Relaxed structures from a DFT study of Al(N(CH3)2)(CH3)2 adsorbed on Al-terminated D023-ZrAl3(110)

They can include metastable forms and reference structures, such as a clean host or a free molecule. Learned potentials proposed many of the starting structures, and made any amorphous part.

A slab (Al67C4H12NZr18), relaxed in rev-vdW-DF2 with the first 48 atoms held:
102
Lattice="12.1265 0 0 -0.2084 12.1247 0 0 0 25" pbc="T T F"
Al 6.063 0 6
Al 0.993 1.01 6
Al 8.05 2.021 6
Al 2.979 3.031 6
Al 10.036 4.042 6
Al 4.966 5.052 6
Al -0.104 6.062 6
Al 6.952 7.073 6
Al 1.882 8.083 6
Al 8.938 9.094 6
Al 3.869 10.104 6
Al 10.925 11.114 6
Al 3.529 0.505 7.417
Zr 10.662 1.439 7.417
Zr 5.437 2.602 7.417
Al 0.444 3.537 7.417
Al 7.502 4.546 7.417
Zr 2.508 5.481 7.417
Zr 9.41 6.644 7.417
Al 4.416 7.579 7.417
Al 11.474 8.588 7.417
Zr 6.481 9.523 7.417
Zr 1.256 10.685 7.417
Al 8.389 11.62 7.417
Al 6.063 0 8.834
Al 0.993 1.01 8.834
Al 8.05 2.021 8.834
Al 2.979 3.031 8.834
Al 10.036 4.042 8.834
Al 4.966 5.052 8.834
Al -0.104 6.062 8.834
Al 6.952 7.073 8.834
Al 1.882 8.083 8.834
Al 8.938 9.094 8.834
Al 3.869 10.104 8.834
Al 10.925 11.114 8.834
Zr 3.451 0.581 10.25
Al 10.584 1.516 10.25
Al 5.515 2.525 10.25
Zr 0.522 3.46 10.25
Zr 7.423 4.623 10.25
Al 2.43 5.558 10.25
Al 9.488 6.567 10.25
Zr 4.495 7.502 10.25
Zr 11.396 8.665 10.25
Al 6.403 9.599 10.25
Al 1.334 10.608 10.25
Zr 8.467 11.543 10.25
Al 8.056 2.025 11.563
Al 10.045 4.048 11.64
Al 12.017 6.061 11.568
Al 1.882 8.09 11.584
Al 3.875 10.108 11.585
Al 5.853 12.121 11.582
Al 1.004 1.03 11.723
Al 2.957 3.011 11.723
Al 4.96 5.042 11.676
Al 8.95 9.1 11.707
Al 10.916 11.107 11.715
Al 6.931 7.046 11.75
Zr 10.648 1.448 13.047
Zr 5.441 2.578 13.037
Zr 2.496 5.497 13.046
Zr 6.494 9.524 13.049
Zr 1.278 10.69 13.047
Zr 9.434 6.65 13.081
Al 3.466 0.567 13.419
Al 0.454 3.51 13.408
Al 7.437 4.617 13.389
Al 4.525 7.492 13.402
Al 11.423 8.692 13.353
Al 8.45 11.566 13.372
Al 8.032 1.971 14.19
Al -0.056 6.125 14.189
Al 1.901 8.105 14.233
Al 3.89 10.088 14.238
Al 5.854 12.101 14.231
Al 9.971 3.958 14.42
Al 0.995 1.044 14.543
Al 2.948 3.02 14.544
Al 4.933 4.998 14.452
Al 8.944 9.145 14.502
Al 10.918 11.121 14.529
Al 6.997 7.138 14.827
Al 9.759 6.411 15.876
N 9.833 4.468 16.344
H 7.729 4.19 16.472
H 11.943 4.518 16.648
C 6.552 7.084 16.799
H 5.51 7.429 16.909
C 8.64 3.95 17.041
C 11.036 4.118 17.132
H 8.696 2.851 17.153
H 11.147 3.022 17.203
H 6.627 6.098 17.283
H 7.188 7.789 17.358
C 10.163 7.397 17.546
H 9.991 8.48 17.45
H 11.218 7.262 17.838
H 8.554 4.393 18.049
H 10.971 4.535 18.151
H 9.54 7.036 18.382

A slab (Al67C4H12NZr18), relaxed in rev-vdW-DF2 with the first 48 atoms held:
102
Lattice="12.1265 0 0 -0.2084 12.1247 0 0 0 25" pbc="T T F"
Al 6.063 0 6
Al 0.993 1.01 6
Al 8.05 2.021 6
Al 2.979 3.031 6
Al 10.036 4.042 6
Al 4.966 5.052 6
Al -0.104 6.062 6
Al 6.952 7.073 6
Al 1.882 8.083 6
Al 8.938 9.094 6
Al 3.869 10.104 6
Al 10.925 11.114 6
Al 3.529 0.505 7.417
Zr 10.662 1.439 7.417
Zr 5.437 2.602 7.417
Al 0.444 3.537 7.417
Al 7.502 4.546 7.417
Zr 2.508 5.481 7.417
Zr 9.41 6.644 7.417
Al 4.416 7.579 7.417
Al 11.474 8.588 7.417
Zr 6.481 9.523 7.417
Zr 1.256 10.685 7.417
Al 8.389 11.62 7.417
Al 6.063 0 8.834
Al 0.993 1.01 8.834
Al 8.05 2.021 8.834
Al 2.979 3.031 8.834
Al 10.036 4.042 8.834
Al 4.966 5.052 8.834
Al -0.104 6.062 8.834
Al 6.952 7.073 8.834
Al 1.882 8.083 8.834
Al 8.938 9.094 8.834
Al 3.869 10.104 8.834
Al 10.925 11.114 8.834
Zr 3.451 0.581 10.25
Al 10.584 1.516 10.25
Al 5.515 2.525 10.25
Zr 0.522 3.46 10.25
Zr 7.423 4.623 10.25
Al 2.43 5.558 10.25
Al 9.488 6.567 10.25
Zr 4.495 7.502 10.25
Zr 11.396 8.665 10.25
Al 6.403 9.599 10.25
Al 1.334 10.608 10.25
Zr 8.467 11.543 10.25
Al 6.064 0.006 11.574
Al 8.043 2.022 11.577
Al 10.033 4.042 11.588
Al -0.098 6.063 11.588
Al 1.881 8.079 11.587
Al 3.868 10.109 11.588
Al 0.983 1.003 11.679
Al 2.971 3.017 11.711
Al 4.982 5.062 11.718
Al 6.956 7.08 11.687
Al 8.959 9.115 11.724
Al 10.903 11.094 11.722
Zr 10.631 1.449 13.041
Zr 9.438 6.638 13.037
Zr 6.469 9.553 13.041
Zr 1.26 10.657 13.036
Zr 5.425 2.607 13.101
Zr 2.517 5.476 13.062
Al 3.433 0.578 13.381
Al 0.495 3.471 13.396
Al 7.422 4.638 13.374
Al 4.49 7.519 13.432
Al 11.417 8.643 13.404
Al 8.441 11.569 13.427
Al 6.036 0.003 14.216
Al 8.038 2.047 14.218
Al 10.027 4.048 14.237
Al -0.088 6.055 14.242
Al 1.891 8.067 14.24
Al 3.862 10.107 14.235
Al 0.943 0.967 14.433
Al 6.998 7.125 14.449
Al 8.96 9.112 14.541
Al 10.905 11.092 14.541
Al 2.909 3.039 14.616
Al 4.978 5.101 14.639
Al 5.005 2.779 16.132
H 7.354 4.41 16.476
N 5.248 4.718 16.575
C 2.902 2.606 16.782
H 1.905 3.083 16.758
H 2.749 1.528 16.946
H 3.27 5.348 17.032
C 6.61 4.922 17.107
H 6.87 5.998 17.131
H 5.572 0.576 17.36
H 6.967 1.665 17.419
C 4.288 5.436 17.436
C 5.868 1.631 17.49
H 4.545 6.51 17.476
H 3.344 3.018 17.707
H 6.69 4.527 18.136
H 5.59 1.922 18.518
H 4.304 5.043 18.47

A slab (Al67C4H12NZr18), relaxed in rev-vdW-DF2 with the first 48 atoms held:
102
Lattice="12.1265 0 0 -0.2084 12.1247 0 0 0 25" pbc="T T F"
Al 6.063 0 6
Al 0.993 1.01 6
Al 8.05 2.021 6
Al 2.979 3.031 6
Al 10.036 4.042 6
Al 4.966 5.052 6
Al -0.104 6.062 6
Al 6.952 7.073 6
Al 1.882 8.083 6
Al 8.938 9.094 6
Al 3.869 10.104 6
Al 10.925 11.114 6
Al 3.529 0.505 7.417
Zr 10.662 1.439 7.417
Zr 5.437 2.602 7.417
Al 0.444 3.537 7.417
Al 7.502 4.546 7.417
Zr 2.508 5.481 7.417
Zr 9.41 6.644 7.417
Al 4.416 7.579 7.417
Al 11.474 8.588 7.417
Zr 6.481 9.523 7.417
Zr 1.256 10.685 7.417
Al 8.389 11.62 7.417
Al 6.063 0 8.834
Al 0.993 1.01 8.834
Al 8.05 2.021 8.834
Al 2.979 3.031 8.834
Al 10.036 4.042 8.834
Al 4.966 5.052 8.834
Al -0.104 6.062 8.834
Al 6.952 7.073 8.834
Al 1.882 8.083 8.834
Al 8.938 9.094 8.834
Al 3.869 10.104 8.834
Al 10.925 11.114 8.834
Zr 3.451 0.581 10.25
Al 10.584 1.516 10.25
Al 5.515 2.525 10.25
Zr 0.522 3.46 10.25
Zr 7.423 4.623 10.25
Al 2.43 5.558 10.25
Al 9.488 6.567 10.25
Zr 4.495 7.502 10.25
Zr 11.396 8.665 10.25
Al 6.403 9.599 10.25
Al 1.334 10.608 10.25
Zr 8.467 11.543 10.25
Al 8.052 2.022 11.554
Al 10.039 4.045 11.581
Al 12.019 6.06 11.582
Al 1.884 8.082 11.561
Al 3.868 10.105 11.626
Al 5.857 12.123 11.616
Al 1.014 1.019 11.721
Al 2.971 3.009 11.724
Al 4.979 5.063 11.716
Al 6.933 7.068 11.715
Al 8.943 9.111 11.715
Al 10.912 11.101 11.717
Zr 10.672 1.453 13.041
Zr 5.46 2.6 13.043
Zr 2.496 5.472 13.041
Zr 1.253 10.663 13.046
Zr 9.4 6.651 13.057
Zr 6.459 9.55 13.069
Al 4.444 7.532 13.348
Al 3.541 0.488 13.417
Al 0.525 3.459 13.435
Al 7.43 4.629 13.411
Al 11.387 8.656 13.409
Al 8.446 11.59 13.353
Al 8.086 2.076 14.174
Al 10.049 4.054 14.23
Al 12.011 6.05 14.23
Al 1.817 8.05 14.185
Al 6.147 0.062 14.383
Al 3.796 10.013 14.4
Al 1.036 0.996 14.54
Al 2.998 2.988 14.544
Al 4.962 5.067 14.539
Al 6.928 7.085 14.532
Al 8.927 9.113 14.535
Al 10.907 11.114 14.543
Al 6.104 10.117 16.04
H 4.417 7.786 16.422
N 4.144 9.899 16.358
H 5.911 1.067 16.514
C 6.452 0.109 16.59
H 7.519 0.341 16.736
H 3.543 11.92 16.68
H 2.791 8.339 16.915
C 3.871 8.579 16.959
H 2.322 10.699 17.108
C 3.404 10.924 17.124
H 5.873 11.81 17.542
H 7.115 8.24 17.552
C 7.103 9.342 17.569
H 8.157 9.672 17.569
H 4.182 8.564 18.018
H 3.737 10.951 18.177
H 6.669 9.654 18.535

A slab (Al67C4H12NZr18), relaxed in rev-vdW-DF2 with the first 48 atoms held:
102
Lattice="12.1265 0 0 -0.2084 12.1247 0 0 0 25" pbc="T T F"
Al 6.063 0 6
Al 0.993 1.01 6
Al 8.05 2.021 6
Al 2.979 3.031 6
Al 10.036 4.042 6
Al 4.966 5.052 6
Al -0.104 6.062 6
Al 6.952 7.073 6
Al 1.882 8.083 6
Al 8.938 9.094 6
Al 3.869 10.104 6
Al 10.925 11.114 6
Al 3.529 0.505 7.417
Zr 10.662 1.439 7.417
Zr 5.437 2.602 7.417
Al 0.444 3.537 7.417
Al 7.502 4.546 7.417
Zr 2.508 5.481 7.417
Zr 9.41 6.644 7.417
Al 4.416 7.579 7.417
Al 11.474 8.588 7.417
Zr 6.481 9.523 7.417
Zr 1.256 10.685 7.417
Al 8.389 11.62 7.417
Al 6.063 0 8.834
Al 0.993 1.01 8.834
Al 8.05 2.021 8.834
Al 2.979 3.031 8.834
Al 10.036 4.042 8.834
Al 4.966 5.052 8.834
Al -0.104 6.062 8.834
Al 6.952 7.073 8.834
Al 1.882 8.083 8.834
Al 8.938 9.094 8.834
Al 3.869 10.104 8.834
Al 10.925 11.114 8.834
Zr 3.451 0.581 10.25
Al 10.584 1.516 10.25
Al 5.515 2.525 10.25
Zr 0.522 3.46 10.25
Zr 7.423 4.623 10.25
Al 2.43 5.558 10.25
Al 9.488 6.567 10.25
Zr 4.495 7.502 10.25
Zr 11.396 8.665 10.25
Al 6.403 9.599 10.25
Al 1.334 10.608 10.25
Zr 8.467 11.543 10.25
Al 8.052 2.03 11.552
Al -0.105 6.067 11.56
Al 1.886 8.089 11.582
Al 3.869 10.102 11.586
Al 5.866 12.12 11.584
Al 1.002 1.032 11.726
Al 2.979 3.032 11.69
Al 10.029 4.039 11.692
Al 4.989 5.07 11.72
Al 6.943 7.053 11.72
Al 8.949 9.098 11.71
Al 10.914 11.1 11.709
Zr 5.453 2.585 13.043
Zr 2.507 5.501 13.035
Zr 9.428 6.638 13.033
Zr 6.465 9.514 13.044
Zr 10.627 1.434 13.067
Zr 1.257 10.693 13.059
Al 8.427 11.526 13.34
Al 0.478 3.485 13.387
Al 7.498 4.567 13.387
Al 4.492 7.507 13.425
Al 11.424 8.634 13.365
Al 3.447 0.581 13.468
Al 8.018 1.962 14.183
Al -0.087 6.083 14.192
Al 1.89 8.096 14.232
Al 3.863 10.101 14.239
Al 5.838 12.104 14.233
Al 3.001 3.069 14.461
Al 5 5.057 14.537
Al 6.969 7.026 14.537
Al 8.952 9.083 14.523
Al 10.915 11.049 14.478
Al 10.036 4.065 14.586
Al 0.993 1.016 14.681
Al 10.592 1.362 15.897
H 0.64 3.467 16.499
N 0.37 1.356 16.554
C 9.754 4.314 16.584
H 9.751 5.405 16.744
H 8.767 3.932 16.891
H 0.078 11.416 17.072
C 0.837 2.615 17.167
H 8.382 1.265 17.277
H 10.502 3.893 17.273
H 1.925 2.576 17.365
C 0.639 0.245 17.494
C 9.438 1.02 17.468
H 1.724 0.149 17.681
H 9.269 12.076 17.74
H 0.324 2.795 18.129
H 9.756 1.602 18.348
H 0.128 0.415 18.457

A slab (Al67C4H12NZr18), relaxed in rev-vdW-DF2 with the first 48 atoms held:
102
Lattice="12.1265 0 0 -0.2084 12.1247 0 0 0 25" pbc="T T F"
Al 6.063 0 6
Al 0.993 1.01 6
Al 8.05 2.021 6
Al 2.979 3.031 6
Al 10.036 4.042 6
Al 4.966 5.052 6
Al -0.104 6.062 6
Al 6.952 7.073 6
Al 1.882 8.083 6
Al 8.938 9.094 6
Al 3.869 10.104 6
Al 10.925 11.114 6
Al 3.529 0.505 7.417
Zr 10.662 1.439 7.417
Zr 5.437 2.602 7.417
Al 0.444 3.537 7.417
Al 7.502 4.546 7.417
Zr 2.508 5.481 7.417
Zr 9.41 6.644 7.417
Al 4.416 7.579 7.417
Al 11.474 8.588 7.417
Zr 6.481 9.523 7.417
Zr 1.256 10.685 7.417
Al 8.389 11.62 7.417
Al 6.063 0 8.834
Al 0.993 1.01 8.834
Al 8.05 2.021 8.834
Al 2.979 3.031 8.834
Al 10.036 4.042 8.834
Al 4.966 5.052 8.834
Al -0.104 6.062 8.834
Al 6.952 7.073 8.834
Al 1.882 8.083 8.834
Al 8.938 9.094 8.834
Al 3.869 10.104 8.834
Al 10.925 11.114 8.834
Zr 3.451 0.581 10.25
Al 10.584 1.516 10.25
Al 5.515 2.525 10.25
Zr 0.522 3.46 10.25
Zr 7.423 4.623 10.25
Al 2.43 5.558 10.25
Al 9.488 6.567 10.25
Zr 4.495 7.502 10.25
Zr 11.396 8.665 10.25
Al 6.403 9.599 10.25
Al 1.334 10.608 10.25
Zr 8.467 11.543 10.25
Al 6.067 0.001 11.587
Al 8.056 2.021 11.588
Al 10.047 4.037 11.583
Al -0.101 6.069 11.578
Al 1.883 8.086 11.588
Al 3.866 10.108 11.585
Al 1.012 1.029 11.728
Al 2.959 3.02 11.744
Al 4.979 5.067 11.718
Al 6.939 7.058 11.72
Al 8.95 9.105 11.717
Al 10.917 11.107 11.712
Zr 5.454 2.597 13.037
Zr 2.502 5.504 13.043
Zr 9.421 6.626 13.043
Zr 6.465 9.531 13.044
Zr 10.673 1.438 13.063
Zr 1.253 10.691 13.059
Al 3.43 0.599 13.444
Al 7.444 4.605 13.405
Al 4.481 7.519 13.418
Al 11.411 8.637 13.402
Al 8.441 11.558 13.403
Al 0.532 3.452 13.454
Al 6.052 0.004 14.237
Al 8.057 2.017 14.235
Al 10.038 4.036 14.23
Al -0.1 6.055 14.227
Al 1.88 8.096 14.236
Al 3.864 10.113 14.231
Al 4.995 5.063 14.537
Al 6.947 7.062 14.537
Al 8.939 9.092 14.522
Al 10.887 11.069 14.496
Al 3.038 3.067 14.576
Al 0.962 0.97 14.761
H 2.945 0.035 16.792
N 1.027 0.961 16.758
H 11.603 4.019 16.801
H 11.124 1.536 17.037
Al 1.782 2.769 16.979
H 1.367 11.033 16.989
H 11.216 11.908 17.193
C 1.744 12.037 17.251
C 11.839 0.789 17.408
C 0.367 4.063 17.45
H 0.757 5.093 17.4
H 4.229 2.087 17.7
C 3.439 2.757 18.072
H 3.863 3.773 18.118
H 1.855 12.102 18.347
H 11.929 0.888 18.505
H 0.021 3.898 18.486
H 3.2 2.456 19.108
